DFT results

HSE06 on r²SCAN geometries predicts that an O atom (of a hydroxyl; neighbours Zn at 1.96 Å (which has 5 O), In at 2.12 Å (4 O); H at 0.967 Å; 0.97 Å from the defect) at interstitial H (charge -1; as a hydroxyl; nearest metals Zn at 2.4 Å, Ga at 2.5 Å, In at 2.5 Å, In at 2.8 Å and Ga at 3.2 Å) in amorphous InGaZnO4 of low density (5.53 g/cm³) (remark: such values missed their lab check; a learned potential made the glass; metals trap two of the electrons, and in HSE06 such forms are almost never as stable as charge +1; includes a lasting rearrangement of the glass) has a quadrupole coupling C_Q of ¹⁷O of -6.27 MHz and a field-gradient asymmetry η of 0.73.